When a neutral H interstitial (Hᵢ) in PbCa₂SrTe₄ in P2/m (simulation box of 32 atoms) is calculated with LDA, the net spin moment of the cell is 0.999 μB and the largest spin moment on one atom is 0.160 μB. We ran MS0 on In₃Ti₅ in P6₃/mcm and found that its density of states within about 0.4 eV of the Fermi level is 1.076 states/eV per atom. When the (10-10) surface of CaAu2AgAl2 in P-3m1 (7.7 Å film) is calculated with HSE06, the density of states within about 0.2 eV of the Fermi level is 0.291 states/eV per atom. When the (1 0 0) surface of ordered In₀.₅Al₀.₅N in Pna2₁ (8.6 Å slab) is calculated with PBEsol, the theoretical smallest direct gap is 1.202 eV. Experimentally, In0.5Al0.5N (alloy, wurtzite, P63mc) has an optical gap of 2.56 eV (film, sputtered on sapphire, degenerate n-type 10^20-10^21 cm-3, Burstein-Moss shifted).